Relaxed structures from a DFT study of Ga at the Σ13 (320)[001] symmetric tilt grain boundary in fcc Cu

They can include metastable forms and reference structures, such as a clean host or a free molecule. Learned potentials proposed many of the starting structures, and made any amorphous part.

A periodic cell (Cu149Ga), relaxed in r2SCAN with the first 24 atoms held:
150
Lattice="5.3635 6.4461 0 -5.3635 6.4461 0 0 0 25.2424" pbc="T T T"
Cu -1.787 2.502 0
Cu 1.788 2.502 0
Cu -3.575 6.273 0
Cu 0 6.273 0
Cu 3.576 6.273 0
Cu 0 8.948 0
Cu -1.787 4.928 1.133
Cu 1.788 4.928 1.133
Cu 0 11.374 1.133
Cu 0 1.008 1.271
Cu -1.787 7.453 1.271
Cu 1.788 7.454 1.271
Cu 0 3.432 1.736
Cu -1.787 9.878 1.736
Cu 1.788 9.878 1.736
Cu 0 3.432 23.506
Cu -1.787 9.878 23.506
Cu 1.788 9.878 23.506
Cu 0 1.008 23.971
Cu -1.787 7.453 23.971
Cu 1.788 7.454 23.971
Cu -1.787 4.928 24.109
Cu 1.788 4.928 24.109
Cu 0 11.374 24.109
Cu -3.576 5.952 2.449
Cu 0.001 5.952 2.449
Cu 3.576 5.953 2.449
Cu -3.576 8.451 2.713
Cu 0 8.45 2.714
Cu 3.575 8.451 2.714
Cu -1.787 4.427 3.437
Cu 1.788 4.428 3.437
Cu 0 10.874 3.437
Cu 0 0.51 3.813
Cu -1.788 6.956 3.812
Cu 1.788 6.956 3.813
Cu 0 2.959 4.28
Cu -1.789 9.405 4.28
Cu 1.788 9.406 4.279
Cu -3.575 5.441 4.879
Cu 0.001 5.442 4.88
Cu 3.575 5.442 4.88
Cu -3.576 7.937 5.256
Cu -0.001 7.937 5.255
Cu 3.576 7.938 5.256
Cu -1.786 3.948 5.853
Cu 1.788 3.948 5.854
Cu -0.001 10.394 5.853
Cu -1.788 6.436 6.304
Cu 1.787 6.437 6.306
Cu 0 12.881 6.304
Cu 0.001 2.477 6.758
Cu -1.789 8.923 6.758
Cu 1.788 8.923 6.755
Cu -3.575 4.935 7.349
Cu 0.003 4.935 7.353
Cu 3.573 4.935 7.353
Cu -3.576 7.429 7.73
Cu -0.002 7.429 7.73
Cu 3.576 7.428 7.73
Cu -1.785 3.466 8.326
Cu 1.788 3.464 8.332
Cu -0.002 9.912 8.326
Cu -1.787 5.915 8.798
Cu 1.788 5.915 8.8
Cu -0.001 12.361 8.798
Cu 0 1.996 9.177
Cu -1.788 8.443 9.177
Cu 1.787 8.439 9.169
Cu -3.576 4.427 9.874
Cu 0.004 4.423 9.895
Cu 3.572 4.423 9.895
Cu -3.576 6.927 10.163
Cu 0 6.919 10.165
Cu 3.576 6.918 10.165
Cu -1.779 2.992 10.856
Cu 1.788 2.995 10.883
Cu -0.01 9.438 10.856
Cu -1.779 5.425 11.342
Cu 1.788 5.42 11.348
Cu -0.009 11.871 11.343
Cu -0.003 1.499 11.487
Cu -1.786 7.946 11.488
Cu 1.787 7.941 11.482
Cu 0.017 3.921 12.622
Cu -3.575 6.624 12.622
Cu 0.002 6.602 12.622
Cu 3.574 6.603 12.622
Cu -1.805 10.369 12.622
Ga 1.787 10.363 12.622
Cu -0.002 1.5 13.757
Cu -1.785 7.946 13.757
Cu 1.787 7.942 13.761
Cu -1.779 5.425 13.901
Cu 1.788 5.421 13.896
Cu -0.009 11.872 13.902
Cu -1.778 2.992 14.388
Cu 1.789 2.995 14.36
Cu -0.01 9.439 14.388
Cu -3.575 6.926 15.081
Cu 0 6.918 15.079
Cu 3.576 6.919 15.078
Cu 0.004 4.423 15.348
Cu 3.571 4.423 15.349
Cu -3.575 4.427 15.37
Cu 0.001 1.996 16.067
Cu -1.788 8.442 16.067
Cu 1.788 8.438 16.075
Cu -1.786 5.914 16.446
Cu 1.788 5.914 16.444
Cu -0.001 12.361 16.446
Cu -1.786 3.466 16.917
Cu 1.788 3.463 16.911
Cu -0.002 9.912 16.917
Cu -3.575 7.428 17.514
Cu -0.001 7.428 17.514
Cu 3.577 7.429 17.514
Cu -3.576 4.934 17.894
Cu 0.002 4.934 17.89
Cu 3.572 4.935 17.891
Cu 0.001 2.476 18.485
Cu -1.788 8.923 18.486
Cu 1.788 8.923 18.489
Cu -1.788 6.435 18.939
Cu 1.788 6.437 18.938
Cu 0 12.881 18.939
Cu -1.786 3.948 19.39
Cu 1.788 3.947 19.389
Cu -0.002 10.395 19.39
Cu -3.575 7.937 19.987
Cu 0 7.938 19.988
Cu 3.577 7.938 19.988
Cu -3.576 5.441 20.364
Cu 0.001 5.442 20.362
Cu 3.575 5.442 20.363
Cu 0.001 2.96 20.963
Cu -1.788 9.405 20.963
Cu 1.788 9.406 20.963
Cu 0 0.511 21.43
Cu -1.788 6.956 21.43
Cu 1.788 6.957 21.43
Cu -1.787 4.428 21.805
Cu 1.788 4.428 21.805
Cu -0.001 10.875 21.805
Cu -3.575 8.451 22.529
Cu 0.001 8.451 22.529
Cu 3.576 8.451 22.529
Cu -3.575 5.953 22.793
Cu 0 5.953 22.793
Cu 3.575 5.953 22.794

A periodic cell (Cu149Ga), relaxed in r2SCAN with the first 24 atoms held:
150
Lattice="5.3635 6.4461 0 -5.3635 6.4461 0 0 0 25.2424" pbc="T T T"
Cu -1.787 2.502 0
Cu 1.788 2.502 0
Cu -3.575 6.273 0
Cu 0 6.273 0
Cu 3.576 6.273 0
Cu 0 8.948 0
Cu -1.787 4.928 1.133
Cu 1.788 4.928 1.133
Cu 0 11.374 1.133
Cu 0 1.008 1.271
Cu -1.787 7.453 1.271
Cu 1.788 7.454 1.271
Cu 0 3.432 1.736
Cu -1.787 9.878 1.736
Cu 1.788 9.878 1.736
Cu 0 3.432 23.506
Cu -1.787 9.878 23.506
Cu 1.788 9.878 23.506
Cu 0 1.008 23.971
Cu -1.787 7.453 23.971
Cu 1.788 7.454 23.971
Cu -1.787 4.928 24.109
Cu 1.788 4.928 24.109
Cu 0 11.374 24.109
Cu -3.576 5.951 2.45
Cu 0 5.952 2.45
Cu 3.575 5.951 2.45
Cu -3.575 8.449 2.713
Cu 3.575 8.45 2.714
Cu 0 8.45 2.714
Cu -1.787 4.426 3.437
Cu 1.786 4.426 3.437
Cu 0 10.871 3.436
Cu 0 0.507 3.811
Cu -1.789 6.954 3.813
Cu 1.788 6.954 3.814
Cu 0 2.956 4.279
Cu -1.79 9.403 4.28
Cu 1.789 9.403 4.281
Cu -3.574 5.437 4.88
Cu 0 5.439 4.881
Cu 3.575 5.437 4.88
Cu -3.578 7.934 5.256
Cu 0 7.934 5.255
Cu 3.577 7.934 5.256
Cu -1.784 3.945 5.854
Cu 1.785 3.944 5.854
Cu 0.001 10.389 5.851
Cu -1.789 6.431 6.306
Cu 1.789 6.431 6.307
Cu 0 12.873 6.302
Cu 0 2.472 6.758
Cu -1.79 8.918 6.756
Cu 1.79 8.918 6.756
Cu -3.572 4.927 7.354
Cu 0 4.931 7.356
Cu 3.573 4.926 7.354
Cu -3.582 7.422 7.729
Cu -0.001 7.421 7.729
Cu 3.58 7.421 7.729
Cu -1.784 3.462 8.333
Cu 1.784 3.462 8.333
Cu 0.001 9.904 8.323
Cu -1.79 5.911 8.804
Cu 1.79 5.911 8.804
Cu 0 12.357 8.793
Cu 0 1.994 9.181
Cu -1.804 8.431 9.167
Cu 1.803 8.43 9.167
Cu -3.57 4.418 9.897
Cu 0 4.426 9.9
Cu 3.57 4.419 9.896
Cu -3.583 6.914 10.168
Cu -0.001 6.915 10.168
Cu 3.582 6.914 10.168
Cu -1.773 2.996 10.884
Cu 1.773 2.998 10.883
Ga -0.001 9.454 10.975
Cu -1.788 5.419 11.353
Cu 1.788 5.419 11.353
Cu 0 11.883 11.358
Cu 0 1.496 11.493
Cu -1.807 7.937 11.487
Cu 1.805 7.937 11.487
Cu 0 3.928 12.626
Cu -3.574 6.602 12.629
Cu 0 6.602 12.627
Cu 3.575 6.604 12.629
Cu -1.818 10.383 12.659
Cu 1.816 10.382 12.659
Cu 0.001 1.502 13.76
Cu -1.791 7.95 13.762
Cu 1.79 7.951 13.762
Cu -1.783 5.428 13.902
Cu 1.783 5.429 13.901
Cu 0 11.875 13.909
Cu -1.783 3.001 14.365
Cu 1.785 3.002 14.366
Cu 0 9.447 14.382
Cu -3.576 6.925 15.082
Cu 0 6.926 15.08
Cu 3.577 6.926 15.081
Cu -3.571 4.43 15.348
Cu 0 4.429 15.349
Cu 3.571 4.43 15.348
Cu 0.001 2.003 16.066
Cu -1.788 8.451 16.068
Cu 1.789 8.451 16.067
Cu -1.786 5.923 16.446
Cu 1.787 5.924 16.446
Cu 0 12.367 16.448
Cu -1.786 3.472 16.912
Cu 1.786 3.472 16.912
Cu -0.001 9.919 16.914
Cu -3.575 7.436 17.512
Cu 0 7.438 17.513
Cu 3.576 7.437 17.511
Cu -3.575 4.94 17.888
Cu 0 4.941 17.888
Cu 3.573 4.94 17.889
Cu 0.001 2.481 18.485
Cu -1.788 8.929 18.486
Cu 1.788 8.929 18.486
Cu -1.788 6.441 18.938
Cu 1.788 6.442 18.938
Cu 0 12.887 18.937
Cu -1.787 3.952 19.388
Cu 1.787 3.952 19.388
Cu 0 10.399 19.388
Cu -3.575 7.941 19.987
Cu 0.001 7.941 19.987
Cu 3.576 7.941 19.986
Cu -3.575 5.445 20.36
Cu 0 5.445 20.361
Cu 3.575 5.445 20.361
Cu 0 2.962 20.963
Cu -1.788 9.409 20.962
Cu 1.788 9.408 20.962
Cu 0 0.512 21.429
Cu -1.788 6.958 21.43
Cu 1.788 6.958 21.43
Cu -1.788 4.43 21.804
Cu 1.788 4.43 21.805
Cu 0 10.876 21.805
Cu -3.575 8.452 22.529
Cu 0 8.452 22.528
Cu 3.576 8.452 22.528
Cu -3.576 5.953 22.793
Cu 0 5.953 22.793
Cu 3.576 5.954 22.793

A periodic cell (Cu149Ga), relaxed in r2SCAN with the first 24 atoms held:
150
Lattice="5.3635 6.4461 0 -5.3635 6.4461 0 0 0 25.2424" pbc="T T T"
Cu -1.787 2.502 0
Cu 1.788 2.502 0
Cu -3.575 6.273 0
Cu 0 6.273 0
Cu 3.576 6.273 0
Cu 0 8.948 0
Cu -1.787 4.928 1.133
Cu 1.788 4.928 1.133
Cu 0 11.374 1.133
Cu 0 1.008 1.271
Cu -1.787 7.453 1.271
Cu 1.788 7.454 1.271
Cu 0 3.432 1.736
Cu -1.787 9.878 1.736
Cu 1.788 9.878 1.736
Cu 0 3.432 23.506
Cu -1.787 9.878 23.506
Cu 1.788 9.878 23.506
Cu 0 1.008 23.971
Cu -1.787 7.453 23.971
Cu 1.788 7.454 23.971
Cu -1.787 4.928 24.109
Cu 1.788 4.928 24.109
Cu 0 11.374 24.109
Cu -3.575 5.951 2.449
Cu 0 5.952 2.449
Cu 3.575 5.951 2.45
Cu -3.575 8.45 2.713
Cu 0 8.45 2.714
Cu 3.575 8.45 2.714
Cu -1.787 4.426 3.437
Cu 1.787 4.425 3.437
Cu 0.001 10.873 3.437
Cu 0 0.507 3.811
Cu -1.788 6.954 3.811
Cu 1.787 6.954 3.812
Cu 0 2.956 4.279
Cu -1.788 9.403 4.28
Cu 1.788 9.404 4.28
Cu -3.573 5.438 4.88
Cu 0.001 5.437 4.88
Cu 3.575 5.438 4.88
Cu -3.576 7.933 5.254
Cu 0 7.935 5.255
Cu 3.576 7.933 5.254
Cu -1.786 3.942 5.854
Cu 1.787 3.942 5.854
Cu 0 10.391 5.853
Cu -1.785 6.432 6.303
Cu 1.785 6.431 6.303
Cu 0 12.876 6.302
Cu 0 2.469 6.757
Cu -1.788 8.917 6.756
Cu 1.788 8.917 6.757
Cu -3.571 4.929 7.352
Cu 0 4.926 7.352
Cu 3.571 4.93 7.352
Cu -3.574 7.424 7.728
Cu -0.001 7.421 7.732
Cu 3.573 7.423 7.729
Cu -1.787 3.458 8.333
Cu 1.788 3.458 8.332
Cu 0 9.904 8.319
Cu -1.783 5.908 8.798
Cu 1.784 5.909 8.799
Cu 0 12.359 8.785
Cu 0.001 1.995 9.175
Cu -1.786 8.437 9.176
Cu 1.785 8.437 9.176
Cu -3.563 4.413 9.893
Cu 0.001 4.415 9.898
Cu 3.563 4.413 9.892
Cu -3.565 6.923 10.159
Cu 0 6.916 10.169
Cu 3.565 6.923 10.159
Cu -1.785 2.992 10.885
Cu 1.786 2.992 10.884
Cu -0.001 9.42 10.869
Cu -1.774 5.417 11.352
Cu 1.775 5.418 11.353
Ga -0.001 11.835 11.375
Cu 0 1.504 11.489
Cu -1.791 7.944 11.49
Cu 1.789 7.945 11.49
Cu 0 3.921 12.627
Cu -3.562 6.607 12.632
Cu 0 6.611 12.626
Cu 3.563 6.609 12.632
Cu 1.819 10.35 12.648
Cu -1.82 10.35 12.648
Cu 0.002 1.507 13.762
Cu -1.785 7.949 13.762
Cu 1.785 7.949 13.761
Cu -1.78 5.421 13.902
Cu 1.78 5.422 13.903
Cu 0 11.875 13.923
Cu -1.785 2.995 14.369
Cu 1.787 2.996 14.37
Cu 0 9.443 14.379
Cu -3.571 6.923 15.084
Cu 0 6.921 15.081
Cu 3.572 6.924 15.084
Cu -3.57 4.426 15.347
Cu 3.57 4.426 15.348
Cu 0.001 4.422 15.351
Cu 0.001 1.996 16.07
Cu -1.787 8.446 16.07
Cu 1.787 8.447 16.069
Cu -1.784 5.919 16.448
Cu 1.785 5.919 16.449
Cu 0 12.366 16.448
Cu -1.786 3.468 16.912
Cu 1.787 3.468 16.913
Cu 0 9.918 16.913
Cu -3.574 7.433 17.516
Cu 0.001 7.435 17.514
Cu 3.575 7.433 17.516
Cu -3.574 4.938 17.888
Cu 0 4.937 17.891
Cu 3.574 4.938 17.888
Cu 0.001 2.479 18.487
Cu -1.787 8.927 18.487
Cu 1.788 8.927 18.486
Cu -1.786 6.439 18.939
Cu 1.787 6.439 18.94
Cu 0 12.884 18.939
Cu -1.788 3.95 19.388
Cu 1.788 3.95 19.389
Cu 0 10.397 19.388
Cu -3.574 7.94 19.988
Cu 0.001 7.94 19.988
Cu 3.576 7.94 19.988
Cu -3.575 5.443 20.361
Cu 0 5.443 20.363
Cu 3.575 5.444 20.362
Cu 0.001 2.961 20.963
Cu -1.787 9.407 20.963
Cu 1.788 9.407 20.963
Cu 0 0.511 21.43
Cu -1.788 6.957 21.431
Cu 1.788 6.957 21.431
Cu -1.788 4.429 21.805
Cu 1.788 4.429 21.805
Cu 0 10.876 21.805
Cu -3.575 8.451 22.529
Cu 0 8.451 22.529
Cu 3.576 8.451 22.529
Cu -3.576 5.952 22.793
Cu 0 5.953 22.794
Cu 3.576 5.953 22.793

A periodic cell (Cu149Ga), relaxed in r2SCAN with the first 24 atoms held:
150
Lattice="5.3635 6.4461 0 -5.3635 6.4461 0 0 0 25.2424" pbc="T T T"
Cu -1.787 2.502 0
Cu 1.788 2.502 0
Cu -3.575 6.273 0
Cu 0 6.273 0
Cu 3.576 6.273 0
Cu 0 8.948 0
Cu -1.787 4.928 1.133
Cu 1.788 4.928 1.133
Cu 0 11.374 1.133
Cu 0 1.008 1.271
Cu -1.787 7.453 1.271
Cu 1.788 7.454 1.271
Cu 0 3.432 1.736
Cu -1.787 9.878 1.736
Cu 1.788 9.878 1.736
Cu 0 3.432 23.506
Cu -1.787 9.878 23.506
Cu 1.788 9.878 23.506
Cu 0 1.008 23.971
Cu -1.787 7.453 23.971
Cu 1.788 7.454 23.971
Cu -1.787 4.928 24.109
Cu 1.788 4.928 24.109
Cu 0 11.374 24.109
Cu -3.576 5.952 2.449
Cu 0 5.952 2.45
Cu 3.576 5.953 2.449
Cu -3.576 8.451 2.713
Cu 0 8.451 2.714
Cu 3.575 8.451 2.714
Cu -1.787 4.428 3.437
Cu 1.788 4.429 3.437
Cu 0 10.874 3.437
Cu 0.001 0.51 3.812
Cu -1.788 6.957 3.812
Cu 1.788 6.957 3.813
Cu 0.001 2.961 4.279
Cu -1.79 9.407 4.279
Cu 1.788 9.406 4.28
Cu -3.574 5.441 4.88
Cu 0 5.443 4.88
Cu 3.577 5.444 4.881
Cu -3.576 7.938 5.256
Cu -0.002 7.938 5.255
Cu 3.578 7.939 5.255
Cu -1.785 3.949 5.852
Cu 1.788 3.952 5.854
Cu -0.002 10.394 5.852
Cu -1.79 6.436 6.305
Cu 1.788 6.44 6.305
Cu 0.003 12.882 6.305
Cu 0.003 2.478 6.756
Cu -1.791 8.924 6.757
Cu 1.787 8.924 6.754
Cu -3.575 4.93 7.353
Cu 0.001 4.939 7.353
Cu 3.575 4.938 7.354
Cu -3.576 7.428 7.732
Cu -0.005 7.432 7.728
Cu 3.579 7.432 7.728
Cu -1.781 3.469 8.325
Cu 1.788 3.468 8.329
Cu -0.006 9.914 8.325
Cu -1.789 5.916 8.798
Cu 1.787 5.916 8.796
Cu 0.002 12.36 8.799
Cu 0.006 1.999 9.178
Cu -1.794 8.445 9.178
Cu 1.788 8.45 9.166
Cu -3.575 4.432 9.896
Cu 0.007 4.429 9.895
Cu 3.568 4.429 9.896
Cu -3.575 6.919 10.168
Cu -0.009 6.922 10.163
Cu 3.585 6.921 10.163
Cu -1.763 3.011 10.864
Cu 1.787 2.991 10.877
Cu -0.025 9.458 10.864
Cu -1.785 5.421 11.349
Cu -0.002 11.867 11.35
Cu 1.787 5.398 11.359
Cu 0.007 1.496 11.493
Cu -1.796 7.943 11.493
Ga 1.787 7.971 11.505
Cu -0.001 3.912 12.627
Cu -3.575 6.588 12.625
Cu -0.008 6.581 12.635
Cu 3.584 6.58 12.635
Cu -1.789 10.359 12.626
Cu 1.788 10.377 12.643
Cu 0.003 1.485 13.762
Cu -1.789 7.932 13.762
Cu 1.788 7.924 13.79
Cu -1.789 5.406 13.9
Cu 1.787 5.402 13.91
Cu 0.002 11.853 13.901
Cu -1.782 2.983 14.377
Cu 1.788 2.983 14.365
Cu -0.004 9.43 14.377
Cu -3.575 6.908 15.08
Cu -0.01 6.906 15.092
Cu 3.586 6.907 15.092
Cu -3.575 4.41 15.348
Cu -0.001 4.413 15.348
Cu 3.576 4.413 15.348
Cu 0.004 1.989 16.069
Cu -1.79 8.436 16.069
Cu 1.789 8.436 16.081
Cu 1.788 5.912 16.446
Cu -1.793 5.905 16.451
Cu 0.006 12.352 16.451
Cu -1.786 3.458 16.916
Cu 1.788 3.462 16.911
Cu -0.002 9.905 16.915
Cu -3.575 7.424 17.513
Cu -0.003 7.425 17.519
Cu 3.58 7.425 17.518
Cu -3.576 4.925 17.893
Cu 0 4.93 17.888
Cu 3.575 4.931 17.888
Cu 0.003 2.473 18.487
Cu -1.789 8.919 18.487
Cu 1.788 8.918 18.492
Cu -1.789 6.431 18.94
Cu 1.788 6.433 18.939
Cu 0.002 12.877 18.94
Cu -1.785 3.943 19.39
Cu 1.788 3.945 19.388
Cu -0.003 10.39 19.39
Cu -3.575 7.933 19.988
Cu 0 7.934 19.99
Cu 3.578 7.934 19.99
Cu -3.575 5.437 20.364
Cu 0 5.438 20.361
Cu 3.576 5.439 20.362
Cu 0.002 2.957 20.964
Cu -1.789 9.403 20.964
Cu 1.789 9.404 20.964
Cu 0.001 0.507 21.431
Cu -1.788 6.954 21.431
Cu 1.788 6.954 21.431
Cu -1.787 4.426 21.805
Cu 1.788 4.427 21.805
Cu -0.001 10.873 21.805
Cu -3.575 8.449 22.53
Cu 0.001 8.45 22.53
Cu 3.576 8.45 22.529
Cu -3.576 5.951 22.794
Cu 0 5.952 22.793
Cu 3.575 5.952 22.793

A periodic cell (Cu149Ga), relaxed in r2SCAN with the first 24 atoms held:
150
Lattice="5.3635 6.4461 0 -5.3635 6.4461 0 0 0 25.2424" pbc="T T T"
Cu -1.787 2.502 0
Cu 1.788 2.502 0
Cu -3.575 6.273 0
Cu 0 6.273 0
Cu 3.576 6.273 0
Cu 0 8.948 0
Cu -1.787 4.928 1.133
Cu 1.788 4.928 1.133
Cu 0 11.374 1.133
Cu 0 1.008 1.271
Cu -1.787 7.453 1.271
Cu 1.788 7.454 1.271
Cu 0 3.432 1.736
Cu -1.787 9.878 1.736
Cu 1.788 9.878 1.736
Cu 0 3.432 23.506
Cu -1.787 9.878 23.506
Cu 1.788 9.878 23.506
Cu 0 1.008 23.971
Cu -1.787 7.453 23.971
Cu 1.788 7.454 23.971
Cu -1.787 4.928 24.109
Cu 1.788 4.928 24.109
Cu 0 11.374 24.109
Cu -3.576 5.952 2.449
Cu 0 5.952 2.45
Cu 3.576 5.951 2.45
Cu 3.576 8.45 2.713
Cu -3.576 8.451 2.713
Cu 0 8.451 2.714
Cu -1.787 4.427 3.438
Cu 1.788 4.427 3.438
Cu 0 10.872 3.437
Cu 0 0.509 3.811
Cu -1.788 6.955 3.812
Cu 1.788 6.955 3.812
Cu 0 2.959 4.28
Cu -1.788 9.405 4.28
Cu 1.789 9.405 4.28
Cu -3.575 5.44 4.88
Cu 0.001 5.441 4.881
Cu 3.578 5.44 4.88
Cu -3.577 7.937 5.255
Cu 0 7.936 5.254
Cu 3.577 7.936 5.255
Cu -1.786 3.947 5.855
Cu 1.788 3.948 5.855
Cu 0.001 10.391 5.853
Cu -1.79 6.434 6.304
Cu 1.791 6.435 6.304
Cu 0.001 12.88 6.303
Cu 0.001 2.477 6.757
Cu -1.788 8.921 6.755
Cu 1.789 8.921 6.755
Cu -3.577 4.93 7.352
Cu 0.001 4.936 7.356
Cu 3.579 4.93 7.353
Cu -3.579 7.428 7.729
Cu 0 7.428 7.725
Cu 3.579 7.428 7.728
Cu -1.785 3.466 8.33
Cu 1.787 3.465 8.331
Cu 0.001 9.904 8.332
Cu -1.793 5.914 8.796
Cu 1.794 5.914 8.796
Cu 0.001 12.355 8.794
Cu 0 1.995 9.177
Cu -1.793 8.439 9.171
Cu 1.795 8.44 9.171
Cu -3.577 4.416 9.895
Cu 0 4.421 9.892
Cu 3.579 4.415 9.897
Cu 0.001 6.926 10.148
Cu -3.583 6.915 10.162
Cu 3.585 6.914 10.162
Cu -1.784 2.993 10.874
Cu 1.784 2.992 10.875
Cu 0.001 9.441 10.877
Cu -1.805 5.411 11.339
Cu 1.807 5.41 11.34
Cu 0.002 11.859 11.346
Cu 0 1.497 11.487
Cu -1.802 7.95 11.48
Cu 1.804 7.949 11.48
Cu -0.001 3.894 12.622
Cu -3.587 6.6 12.622
Ga 0.001 6.593 12.622
Cu 3.589 6.597 12.622
Cu -1.79 10.364 12.622
Cu 1.792 10.364 12.622
Cu 0 1.498 13.757
Cu 1.804 7.949 13.763
Cu -1.801 7.95 13.763
Cu -1.806 5.411 13.904
Cu 1.806 5.41 13.905
Cu 0.002 11.859 13.898
Cu -1.783 2.993 14.371
Cu 1.785 2.992 14.37
Cu 0.003 9.441 14.368
Cu -3.583 6.914 15.082
Cu 0.001 6.925 15.095
Cu 3.585 6.913 15.082
Cu -3.577 4.416 15.348
Cu 3.579 4.415 15.347
Cu 0 4.42 15.352
Cu 0.001 1.994 16.067
Cu -1.793 8.439 16.073
Cu 1.795 8.439 16.073
Cu -1.793 5.914 16.448
Cu 1.794 5.913 16.448
Cu 0.001 12.354 16.449
Cu -1.786 3.465 16.913
Cu 1.787 3.465 16.912
Cu 0.001 9.904 16.911
Cu -3.578 7.428 17.515
Cu 0.001 7.428 17.518
Cu 3.58 7.427 17.515
Cu -3.578 4.93 17.891
Cu 0 4.936 17.888
Cu 3.578 4.93 17.89
Cu 0.001 2.477 18.486
Cu -1.788 8.921 18.488
Cu 1.79 8.921 18.488
Cu -1.79 6.435 18.939
Cu 1.791 6.434 18.939
Cu 0 12.88 18.94
Cu -1.787 3.947 19.388
Cu 1.788 3.948 19.388
Cu 0 10.391 19.39
Cu -3.576 7.937 19.989
Cu 0.001 7.936 19.99
Cu 3.578 7.937 19.988
Cu -3.576 5.44 20.363
Cu 0 5.441 20.361
Cu 3.577 5.44 20.363
Cu 0.001 2.959 20.963
Cu -1.788 9.405 20.963
Cu 1.79 9.405 20.963
Cu 0 0.509 21.431
Cu -1.788 6.956 21.431
Cu 1.788 6.955 21.43
Cu -1.787 4.428 21.804
Cu 1.788 4.428 21.805
Cu 0 10.873 21.805
Cu -3.576 8.451 22.53
Cu 0.001 8.451 22.529
Cu 3.576 8.45 22.528
Cu -3.576 5.952 22.793
Cu 0 5.952 22.793
Cu 3.576 5.952 22.793

A periodic cell (Cu149Ga), relaxed in r2SCAN with the first 24 atoms held:
150
Lattice="5.3635 6.4461 0 -5.3635 6.4461 0 0 0 25.2424" pbc="T T T"
Cu -1.787 2.502 0
Cu 1.788 2.502 0
Cu -3.575 6.273 0
Cu 0 6.273 0
Cu 3.576 6.273 0
Cu 0 8.948 0
Cu -1.787 4.928 1.133
Cu 1.788 4.928 1.133
Cu 0 11.374 1.133
Cu 0 1.008 1.271
Cu -1.787 7.453 1.271
Cu 1.788 7.454 1.271
Cu 0 3.432 1.736
Cu -1.787 9.878 1.736
Cu 1.788 9.878 1.736
Cu 0 3.432 23.506
Cu -1.787 9.878 23.506
Cu 1.788 9.878 23.506
Cu 0 1.008 23.971
Cu -1.787 7.453 23.971
Cu 1.788 7.454 23.971
Cu -1.787 4.928 24.109
Cu 1.788 4.928 24.109
Cu 0 11.374 24.109
Cu -3.576 5.95 2.449
Cu 0 5.951 2.449
Cu 3.575 5.952 2.449
Cu -3.576 8.449 2.712
Cu 0 8.449 2.714
Cu 3.576 8.45 2.715
Cu -1.786 4.425 3.438
Cu 1.788 4.424 3.437
Cu -0.002 10.871 3.438
Cu 0 0.506 3.812
Cu -1.788 6.952 3.811
Cu 1.788 6.953 3.813
Cu 0.001 2.955 4.281
Cu -1.79 9.401 4.281
Cu 1.787 9.402 4.28
Cu -3.575 5.435 4.878
Cu 0.003 5.437 4.88
Cu 3.573 5.437 4.88
Cu -3.576 7.93 5.255
Cu -0.002 7.931 5.256
Cu 3.576 7.931 5.256
Cu -1.784 3.941 5.855
Cu 1.788 3.94 5.855
Cu -0.003 10.388 5.854
Cu -1.786 6.427 6.304
Cu 1.787 6.428 6.308
Cu -0.001 12.873 6.305
Cu 0 2.468 6.759
Cu -1.789 8.915 6.758
Cu 1.787 8.912 6.753
Cu -3.576 4.927 7.344
Cu 0.004 4.926 7.356
Cu 3.572 4.926 7.355
Cu -3.576 7.428 7.727
Cu -0.004 7.42 7.733
Cu 3.577 7.42 7.733
Cu -1.778 3.452 8.331
Cu 1.788 3.459 8.336
Cu -0.011 9.899 8.33
Cu -1.778 5.916 8.797
Cu 1.787 5.911 8.805
Cu -0.01 12.363 8.797
Cu 0.002 1.993 9.184
Cu -1.79 8.44 9.184
Cu 1.787 8.426 9.174
Ga -3.576 4.412 9.937
Cu 0.011 4.42 9.906
Cu 3.564 4.422 9.905
Cu -3.576 6.931 10.167
Cu -0.001 6.923 10.173
Cu 3.575 6.925 10.172
Cu -1.768 2.991 10.919
Cu 1.788 2.998 10.894
Cu -0.023 9.438 10.916
Cu -1.767 5.425 11.37
Cu 1.787 5.426 11.358
Cu -0.023 11.872 11.37
Cu 0.008 1.495 11.494
Cu -1.797 7.941 11.495
Cu 1.786 7.946 11.492
Cu 0.01 3.932 12.635
Cu -3.576 6.604 12.634
Cu 0.004 6.616 12.63
Cu 3.571 6.619 12.629
Cu -1.798 10.379 12.635
Cu 1.786 10.377 12.673
Cu 0.003 1.509 13.76
Cu -1.789 7.954 13.761
Cu 1.787 7.96 13.762
Cu -1.78 5.432 13.906
Cu 1.788 5.432 13.903
Cu -0.009 11.879 13.906
Cu -1.783 3.007 14.362
Cu 1.789 3.006 14.368
Cu -0.005 9.453 14.363
Cu -3.576 6.928 15.081
Cu 0.001 6.932 15.081
Cu 3.575 6.933 15.08
Cu -3.576 4.432 15.345
Cu 0.003 4.432 15.35
Cu 3.572 4.433 15.351
Cu 0.001 2.008 16.066
Cu -1.788 8.453 16.067
Cu 1.787 8.455 16.067
Cu -1.787 5.926 16.445
Cu 1.788 5.927 16.446
Cu -0.001 12.372 16.446
Cu -1.788 3.476 16.909
Cu 1.788 3.475 16.913
Cu -0.001 9.922 16.909
Cu -3.576 7.439 17.512
Cu 0 7.44 17.513
Cu 3.576 7.44 17.512
Cu -3.577 4.943 17.886
Cu 0 4.943 17.888
Cu 3.575 4.944 17.889
Cu 0 2.485 18.485
Cu -1.787 8.931 18.486
Cu 1.788 8.931 18.485
Cu -1.788 6.443 18.937
Cu 1.788 6.444 18.938
Cu 0 12.89 18.937
Cu -1.788 3.954 19.386
Cu 1.788 3.955 19.388
Cu 0 10.401 19.386
Cu -3.575 7.943 19.986
Cu 0.001 7.943 19.987
Cu 3.576 7.943 19.987
Cu -3.576 5.447 20.36
Cu 0 5.446 20.361
Cu 3.576 5.447 20.361
Cu 0 2.963 20.962
Cu -1.787 9.41 20.962
Cu 1.788 9.41 20.961
Cu 0 0.513 21.43
Cu -1.788 6.959 21.43
Cu 1.788 6.959 21.43
Cu -1.788 4.431 21.803
Cu 1.788 4.431 21.805
Cu 0 10.877 21.804
Cu -3.575 8.452 22.528
Cu 0 8.453 22.528
Cu 3.576 8.453 22.528
Cu -3.576 5.954 22.793
Cu 0 5.954 22.793
Cu 3.576 5.954 22.793
